ordered Mg0.5Zn0.5Se (P-4m2), point defect Re_Mg, an ordered alloy by DD-RSH-CAM -> zero-phonon line for hole capture in charge state 0 1.73 eV, relaxation energy for hole capture in charge state 0 0.46 eV, average phonon energy ⟨ħω⟩ for hole trapping at a defect of charge 0 24 meV, lower bound to the Huang-Rhys S factor for hole capture at a centre in charge state 0 19.4, crossing-point barrier for nonradiative multiphonon hole capture by the center in charge state 0 0.86 eV, emission maximum assuming radiative hole capture by a center of charge 0 1.27 eV
Si2CN4 (Aea2), point defect Re_C by HSE06 (remark: a charge may not be stable) -> zero-phonon line for electron capture in charge state 0 3.25 eV, relaxation energy for electron capture in charge state 0 0.87 eV, mean phonon energy of the q → q − 1 electron-capture transition with q = 0 101 meV, classical barrier for nonradiative electron capture in the 0 charge state 1.62 eV, PL peak position for radiative electron capture by the 0 charge state 2.38 eV, PL band width W(300 K) for electron capture by the 0 state 0.71 eV